Calculated properties

With r²SCAN, we obtain for orthorhombic AgPd₆Ca₅ in Immm an imaginary part of the interband dielectric function at 0.5 eV of 57, an imaginary part of the interband dielectric function at 0.75 eV of 43, an imaginary part of the interband dielectric function at 1 eV of 27, an imaginary part of the interband dielectric function at 1.25 eV of 18, an imaginary part of the interband dielectric function at 1.5 eV of 11 and an imaginary part of the interband dielectric function at 2 eV of 8.6. Calculations on monoclinic Ga₂Zn₃Sc₂ in C2/m with r²SCAN yield an imaginary part of the interband dielectric function at 0.5 eV of 47, an imaginary part of the interband dielectric function at 0.75 eV of 31, an imaginary part of the interband dielectric function at 1 eV of 27, an imaginary part of the interband dielectric function at 1.25 eV of 26, an imaginary part of the interband dielectric function at 1.5 eV of 22 and an imaginary part of the interband dielectric function at 2 eV of 20. Calculations on orthorhombic Ag₃Pt₂Ba₃ in Cmcm with r²SCAN yield an imaginary part of the interband dielectric function at 3 eV of 9.2 and an imaginary part of the interband dielectric function at 5 eV of 3.2. Calculations on Nb2PtAl3 in P63/mmc with r²SCAN yield an imaginary part of the interband dielectric function at 3 eV of 15 and an imaginary part of the interband dielectric function at 5 eV of 8.7. Calculations on tetragonal RhNiSrP₂ in I4̄m2 with r²SCAN yield an imaginary part of the interband dielectric function at 0.5 eV of 50, an imaginary part of the interband dielectric function at 0.75 eV of 31, an imaginary part of the interband dielectric function at 1 eV of 23, an imaginary part of the interband dielectric function at 1.25 eV of 15, an imaginary part of the interband dielectric function at 1.5 eV of 9.5 and an imaginary part of the interband dielectric function at 2 eV of 6.2. Calculations on rhombohedral Ga₂Au₂Mg₂Ba in R3̄m with r²SCAN yield an imaginary part of the interband dielectric function at 3 eV of 9.3 and an imaginary part of the interband dielectric function at 5 eV of 5.9. Calculations on Sc3Ir4Zn in R-3m with r²SCAN yield an imaginary part of the interband dielectric function at 0.5 eV of 47, an imaginary part of the interband dielectric function at 0.75 eV of 13, an imaginary part of the interband dielectric function at 1 eV of 34, an imaginary part of the interband dielectric function at 1.25 eV of 31, an imaginary part of the interband dielectric function at 1.5 eV of 21 and an imaginary part of the interband dielectric function at 2 eV of 15. With r²SCAN, we obtain for cubic PdMg₂Sc in F4̄3m an imaginary part of the interband dielectric function at 3 eV of 11 and an imaginary part of the interband dielectric function at 5 eV of 9.3. With r²SCAN, we obtain for orthorhombic RhLa₂P in Amm2 an imaginary part of the interband dielectric function at 0.5 eV of 30, an imaginary part of the interband dielectric function at 0.75 eV of 39, an imaginary part of the interband dielectric function at 1 eV of 38, an imaginary part of the interband dielectric function at 1.25 eV of 23, an imaginary part of the interband dielectric function at 1.5 eV of 21 and an imaginary part of the interband dielectric function at 2 eV of 18. With r²SCAN, we obtain for Sc2MgAl9 in P4/mmm an imaginary part of the interband dielectric function at 3 eV of 19 and an imaginary part of the interband dielectric function at 5 eV of 6.0. With r²SCAN, we obtain for hexagonal HgPdLa in P6̄2m an imaginary part of the interband dielectric function at 3 eV of 13 and an imaginary part of the interband dielectric function at 5 eV of 7.1. With r²SCAN, we obtain for tetragonal Ag₂RuY₂ in I4/mmm an imaginary part of the interband dielectric function at 0.5 eV of 37, an imaginary part of the interband dielectric function at 0.75 eV of 59, an imaginary part of the interband dielectric function at 1 eV of 57, an imaginary part of the interband dielectric function at 1.25 eV of 30, an imaginary part of the interband dielectric function at 1.5 eV of 19 and an imaginary part of the interband dielectric function at 2 eV of 16. Calculations on rhombohedral Al₂GaAg in R3̄m with r²SCAN yield an imaginary part of the interband dielectric function at 3 eV of 15 and an imaginary part of the interband dielectric function at 5 eV of 2.3. With r2SCAN+rVV10, we obtain for trigonal SnSb₂Te₃ in P3̄m1 an imaginary part of the interband dielectric function at 0.5 eV of 45, an imaginary part of the interband dielectric function at 0.75 eV of 11, an imaginary part of the interband dielectric function at 1 eV of 10, an imaginary part of the interband dielectric function at 1.25 eV of 15, an imaginary part of the interband dielectric function at 1.5 eV of 30 and an imaginary part of the interband dielectric function at 2 eV of 41. With r²SCAN, we obtain for monoclinic AlZn₆Cu₂ in C2/m an imaginary part of the interband dielectric function at 0.5 eV of 135, an imaginary part of the interband dielectric function at 0.75 eV of 60, an imaginary part of the interband dielectric function at 1 eV of 44, an imaginary part of the interband dielectric function at 1.25 eV of 36, an imaginary part of the interband dielectric function at 1.5 eV of 31 and an imaginary part of the interband dielectric function at 2 eV of 18. Calculations on rhombohedral InNi₈Y₃ in R3m with r²SCAN yield an imaginary part of the interband dielectric function at 0.5 eV of 76, an imaginary part of the interband dielectric function at 0.75 eV of 56, an imaginary part of the interband dielectric function at 1 eV of 43, an imaginary part of the interband dielectric function at 1.25 eV of 39, an imaginary part of the interband dielectric function at 1.5 eV of 30 and an imaginary part of the interband dielectric function at 2 eV of 20. Calculations on cubic Rh₅PtSe₈ in F4̄3m with r²SCAN yield an imaginary part of the interband dielectric function at 0.5 eV of 54, an imaginary part of the interband dielectric function at 0.75 eV of 20, an imaginary part of the interband dielectric function at 1 eV of 11, an imaginary part of the interband dielectric function at 1.25 eV of 13, an imaginary part of the interband dielectric function at 1.5 eV of 16 and an imaginary part of the interband dielectric function at 2 eV of 18. Calculations on IrPtZnAl in P4mm with r²SCAN yield an imaginary part of the interband dielectric function at 3 eV of 10 and an imaginary part of the interband dielectric function at 5 eV of 6.5. With r²SCAN, we obtain for 6H-perovskite Ir₂ZrBa₃O₉ an imaginary part of the interband dielectric function at 3 eV of 0.51 and an imaginary part of the interband dielectric function at 5 eV of 3.5. With r²SCAN, we obtain for tetragonal Bi₂Sn₂InPt₇ in I4/mmm an imaginary part of the interband dielectric function at 3 eV of 11 and an imaginary part of the interband dielectric function at 5 eV of 6.3. Calculations on rhombohedral Cd₄KAs₃ in R3̄m with r2SCAN+rVV10 yield an imaginary part of the interband dielectric function at 0.5 eV of 1.4, an imaginary part of the interband dielectric function at 0.75 eV of 1.8, an imaginary part of the interband dielectric function at 1 eV of 2.9, an imaginary part of the interband dielectric function at 1.25 eV of 4.6, an imaginary part of the interband dielectric function at 1.5 eV of 7.3 and an imaginary part of the interband dielectric function at 2 eV of 8.5. Calculations on orthorhombic CoVZr in Imma with r²SCAN yield an imaginary part of the interband dielectric function at 0.5 eV of 60, an imaginary part of the interband dielectric function at 0.75 eV of 49, an imaginary part of the interband dielectric function at 1 eV of 51, an imaginary part of the interband dielectric function at 1.25 eV of 44, an imaginary part of the interband dielectric function at 1.5 eV of 41 and an imaginary part of the interband dielectric function at 2 eV of 30. With r²SCAN, we obtain for orthorhombic NiTa₂ in Fmmm an imaginary part of the interband dielectric function at 0.5 eV of 62, an imaginary part of the interband dielectric function at 0.75 eV of 56, an imaginary part of the interband dielectric function at 1 eV of 44, an imaginary part of the interband dielectric function at 1.25 eV of 41, an imaginary part of the interband dielectric function at 1.5 eV of 38 and an imaginary part of the interband dielectric function at 2 eV of 23. With r²SCAN, we obtain for tetragonal CoCrV in P4/nmm an imaginary part of the interband dielectric function at 3 eV of 29 and an imaginary part of the interband dielectric function at 5 eV of 8.5.